First-principles data

LDA gives yttrium cadmium sulfide (Y₂CdS₄) (space group #227) (in the Sc₂CdS₄ lattice) a mean electron mass of 0.20 m_e.
PBEsol predicts that iron indium nitride (Fe₆In₂N) (space group #123) has a mean distance to the nearest neighbour of 2.232 Å, a lattice constant a of 3.794 Å, a lattice constant c of 7.443 Å and a mean distance from the In site to its 12 nearest neighbours of 2.666 Å.
GFN1-xTB (tight binding) predicts that the Mo-Rh compound MoRh₈ (space group #139) (-3% biaxial strain in (001), no Poisson relaxation) has an energy relative to the unstrained cell of 35.38 meV/atom and a mean in-plane stress, positive in tension of -14.34 GPa.
PBEsol predicts that CdLi₂SiTe₄ (space group #1) has a volume of 29.3 Å³/atom.
HSE06+D3 predicts that CH₄N₂Se (space group #113) has a calculated smallest direct gap of 4.699 eV.
vdW-DF2 gives gold niobium telluride (Au₃NbTe₄) (space group #44) a density of states within about 0.4 eV of the Fermi level of 0.369 states/eV per atom.
LDA gives LuBaTe₂Br (space group #123) an energy of formation of -1.60 eV/atom.
MACE-MPA-0+D3(BJ) (machine-learned potential) predicts that Sb₂As₂Se₃Te₃ (space group #160) has a lowest optical phonon at the zone centre (negative if imaginary) of 22.91 cm⁻¹.
N12-SX predicts that the Ta-Nb compound Ta₄Nb₅ (space group #164) has a density of states within about 0.2 eV of the Fermi level of 1.033 states/eV per atom.
rSCAN gives InAl4Sb4As (space group I-4) a mean electron mass of 0.30 m_e.
HSE06 predicts that ruthenium palladium nickel silicide (RuPd₃Ni₂Si₃) (space group #38) has a bulk modulus of 208 GPa.
AM05 predicts that magnesium cadmium selenide (MgCdSe₂) (space group #115) has an elastic constant C33 of 57.58 GPa, an elastic constant C44 of 22.52 GPa, a Poisson's ratio (Hill average) of 0.350, a longitudinal speed of sound in a polycrystal of 3.916 km/s, a transverse speed of sound in a polycrystal of 1.882 km/s and an elastic Debye temperature of 208.8 K.
GFN1-xTB (tight binding) predicts that 8H-silicon carbide (-0.8% isotropic strain within the (11-20) plane) has a mean electron mass of 0.54 m_e. As measured, unstrained SiC (6H, P63mc) has an electron mass of 0.61 m_e.
r²SCAN predicts that the La-Ga compound LaGa₂ (space group #191) (-1% [1-100] uniaxial strain) has a density of states within about 0.2 eV of the Fermi level of 0.463 states/eV per atom, a mean Fermi velocity of 5.173 10⁵ m/s, an energy relative to the unstrained cell of 1.124 meV/atom and a uniaxial stress, positive in tension of -1.552 GPa.
HSE06 predicts that Bi₂CN₂O₂ (space group #164) (+1.2% isotropic strain within the (10-10) plane) has a calculated smallest direct gap of 3.240 eV, an energy relative to the unstrained cell of 1.980 meV/atom and a mean in-plane stress, positive in tension of 1.867 GPa.
PBEsol predicts that Cu2CdSnS2Se2 (space group P1) (P1 order with 67% unlike pairs) has a volume of 22.3 Å³/atom.